Calculated properties

formula  symmetry  system  expt.  theory  remark  result
rocksalt yttrium monoarsenide  Fm-3m  -  -  MACE-MPA-0 (machine-learned potential)  -  Hill shear modulus 50.06 GPa; E_VRH 123.2 GPa; c11 171.2 GPa; c12 28.74 GPa; c44 39.40 GPa
MnCo2B  Pnma  -  -  MACE-MPA-0 (machine-learned potential)  -  Hill shear modulus 97.98 GPa; E_VRH 248.6 GPa; Poisson's ratio from the Hill-averaged bulk and shear moduli 0.269; longitudinal wave speed c_L in a polycrystal 6.263 km/s; transverse sound velocity v_t of the polycrystalline aggregate 3.522 km/s; θ_D from elastic constants 548.0 K
NaMgF3  Pnma  -  shear modulus 46.7 GPa (orthorhombic perovskite, single crystal, 298 K, isotropic average)  PET-MAD-S 1.6 (machine-learned potential)  -  Hill shear modulus 46.50 GPa; E_VRH 116.7 GPa; Poisson's ratio from the Hill-averaged bulk and shear moduli 0.255; longitudinal wave speed c_L in a polycrystal 6.728 km/s; transverse sound velocity v_t of the polycrystalline aggregate 3.858 km/s; θ_D from elastic constants 572.2 K
Al2GaN4Sc  P-42m  -  -  SevenNet-l3i5 (machine-learned potential)  -  Hill shear modulus 73.79 GPa; E_VRH 191.6 GPa; c11 217.4 GPa; c12 129.3 GPa; c13 128.7 GPa; c33 218.6 GPa
C6Ta5V  P-3m1  -  -  PET-OMAD-S (machine-learned potential)  -  Hill shear modulus 164.1 GPa; E_VRH 416.8 GPa; c11 509.9 GPa; c12 174.6 GPa; c13 222.5 GPa; c33 452.9 GPa
GeHf5N8  Pm  -  -  MACE-MPA-0 (machine-learned potential)  -  Hill shear modulus 42.76 GPa; E_VRH 111.8 GPa; Poisson's ratio from the Hill-averaged bulk and shear moduli 0.308; longitudinal wave speed c_L in a polycrystal 4.291 km/s; transverse sound velocity v_t of the polycrystalline aggregate 2.261 km/s; θ_D from elastic constants 303.4 K
Cd2Mn2SeTe3  P3m1  -  -  SevenNet-l3i5 (machine-learned potential)  -  Hill shear modulus 10.38 GPa; E_VRH 29.06 GPa; c11 65.27 GPa; c12 40.67 GPa; c13 37.84 GPa; c33 73.03 GPa
4H-carborundum  -  -  Young's modulus 440 GPa (mixed 4H and 6H, ceramic, 1 wt% C added, 0.22 wt% O in powder, mainly 6H), C11 502 GPa (hexagonal (4H, 6H), single crystal, one value given for both 4H and 6H), C12 95 GPa (hexagonal (4H, 6H), single crystal, one value given for both 4H and 6H), C13 52 GPa (4H, 300 K), C33 565 GPa (hexagonal (4H, 6H), single crystal, one value given for both 4H and 6H); SiC (phase not stated): shear modulus 169 GPa (296 K, listed among synthetic fibers)  GFN1-xTB (tight binding)  -  Hill shear modulus 135.0 GPa; E_VRH 331.8 GPa; c11 398.6 GPa; c12 124.5 GPa; c13 83.28 GPa; c33 454.8 GPa
AlN4Sc3  Pm-3m  -  -  SevenNet-0 (machine-learned potential)  -  Hill shear modulus 121.8 GPa; E_VRH 307.3 GPa; c11 379.3 GPa; c12 132.3 GPa; c44 120.7 GPa
SnSiO4  P2  -  -  MACE-MPA-0 (machine-learned potential)  -  Hill shear modulus 19.11 GPa; E_VRH 48.45 GPa
InLiO  P4/mmm  -  -  MACE-MPA-0 (machine-learned potential)  -  Hill shear modulus 31.23 GPa; E_VRH 81.81 GPa; c11 130.5 GPa; c12 13.92 GPa; c13 28.60 GPa; c33 292.2 GPa
CaHfO2S  P4/mmm  at 3 GPa  -  LDA  -  Hill shear modulus 78.97 GPa; E_VRH 202.7 GPa; c11 423.0 GPa; c12 96.69 GPa; c13 40.00 GPa
MoSi2-type Ti2Zn  I4/mmm  -  -  PET-MAD-S 1.6 (machine-learned potential)  doubtful: it relaxed to a cell whose proportions differ from the given one's by over 8%  Hill shear modulus 48.46 GPa; E_VRH 126.4 GPa; c11 151.0 GPa; c12 77.65 GPa; c13 98.41 GPa; c33 120.2 GPa
face-centered cubic platinum  -  -  shear modulus 61 GPa (fcc, commercial purity), Young's modulus 172 GPa (fcc), C11 347 GPa (fcc), C12 250 GPa (single crystal), C44 76.5 GPa (fcc), Poisson's ratio 0.39 (fcc, 293 K)  CHGNet 0.3.0 (machine-learned potential)  -  Hill shear modulus 27.38 GPa; E_VRH 79.08 GPa; c11 256.3 GPa; c12 226.6 GPa; c44 41.19 GPa; Poisson's ratio from the Hill-averaged bulk and shear moduli 0.444
spinel CdSe4Y2  Fd-3m  -  -  r²SCAN  -  Hill shear modulus 19.73 GPa; E_VRH 53.18 GPa; c11 75.94 GPa; c12 49.36 GPa; c44 25.71 GPa
bismuth tetrathiophosphate (BiPS4)  I-4  -  -  GGA-PBEsol  -  Hill shear modulus 13.24 GPa; E_VRH 35.74 GPa; c11 69.77 GPa; c12 42.17 GPa; c13 32.30 GPa
C2SiTi  P3m1  -  -  PET-MAD-S 1.6 (machine-learned potential)  -  Hill shear modulus 97.31 GPa; E_VRH 248.8 GPa; c11 353.7 GPa; c12 127.7 GPa; c13 126.1 GPa; c33 243.7 GPa
FeMnNiPt  Pmmm  -  -  MACE-MPA-0 (machine-learned potential)  not the ground state  Hill shear modulus 89.66 GPa; E_VRH 231.2 GPa
Pt2NiCu  P-6m2  -  -  EAM (force field)  -  Hill shear modulus 43.90 GPa; E_VRH 122.3 GPa; c11 281.2 GPa; c12 192.8 GPa; c13 137.6 GPa; c33 242.6 GPa
CdGe2O4Zn  Cm  -  -  MACE-MPA-0 (machine-learned potential)  -  Hill shear modulus 9.59 GPa; E_VRH 24.63 GPa; Poisson's ratio from the Hill-averaged bulk and shear moduli 0.285; longitudinal wave speed c_L in a polycrystal 2.523 km/s; transverse sound velocity v_t of the polycrystalline aggregate 1.384 km/s; θ_D from elastic constants 182.1 K
MoTaW2  Pmmm  -  -  EAM (force field)  -  Hill shear modulus 121.5 GPa; E_VRH 315.7 GPa; Poisson's ratio from the Hill-averaged bulk and shear moduli 0.299; longitudinal wave speed c_L in a polycrystal 5.081 km/s; transverse sound velocity v_t of the polycrystalline aggregate 2.718 km/s; θ_D from elastic constants 356.7 K
Cu5PtSn6  C2/m  -  -  MACE-MPA-0 (machine-learned potential)  -  Hill shear modulus 24.70 GPa; E_VRH 66.86 GPa
WS3  P4/ncc  -  -  GGA-PBEsol  -  Hill shear modulus 20.43 GPa; E_VRH 49.93 GPa; c11 148.8 GPa; c12 32.56 GPa; c13 11.98 GPa
In2GaSb3  P3m1  -  -  PET-MAD-S 1.6 (machine-learned potential)  -  Hill shear modulus 23.30 GPa; E_VRH 59.47 GPa; c11 78.70 GPa; c12 27.96 GPa; c13 24.52 GPa; c33 87.11 GPa
Ru2Co2Ni  R3m  -  -  SevenNet-l3i5 (machine-learned potential)  -  Hill shear modulus 76.73 GPa; E_VRH 199.1 GPa; c11 317.5 GPa; c12 139.8 GPa; c13 64.50 GPa; c33 311.3 GPa
Si7Sn  I-42m  -  -  GFN1-xTB (tight binding)  -  Hill shear modulus 40.44 GPa; E_VRH 104.9 GPa; c11 125.6 GPa; c12 67.03 GPa; c13 66.13 GPa; c33 125.1 GPa
Al2In4N3P3  Cm  -  -  PET-OMat-S (machine-learned potential)  -  Hill shear modulus 43.72 GPa; E_VRH 113.1 GPa
N2OSiZr  Cc  -  -  SevenNet-l3i5 (machine-learned potential)  -  Hill shear modulus 44.41 GPa; E_VRH 120.4 GPa; Poisson's ratio from the Hill-averaged bulk and shear moduli 0.356; longitudinal wave speed c_L in a polycrystal 7.593 km/s; transverse sound velocity v_t of the polycrystalline aggregate 3.591 km/s; θ_D from elastic constants 479.9 K
Pb3SSeTe  P3m1  -  -  SevenNet-l3i5 (machine-learned potential)  -  Hill shear modulus 21.48 GPa; E_VRH 55.41 GPa; c11 70.44 GPa; c12 26.55 GPa; c13 34.83 GPa; c33 62.15 GPa
La3ScO6  R3  -  -  MACE-MPA-0 (machine-learned potential)  -  Hill shear modulus 43.63 GPa; E_VRH 113.4 GPa; c11 175.6 GPa; c12 76.89 GPa; c13 48.85 GPa; c33 157.0 GPa
Hg2CdSeTe2  Imm2  -  -  PET-OMat-S (machine-learned potential)  -  Hill shear modulus 14.12 GPa; E_VRH 37.52 GPa
MgSe3Zn2  P3m1  -  -  MACE-MPA-0 (machine-learned potential)  -  Hill shear modulus 22.12 GPa; E_VRH 58.19 GPa; c11 88.96 GPa; c12 37.64 GPa; c13 30.70 GPa; c33 96.24 GPa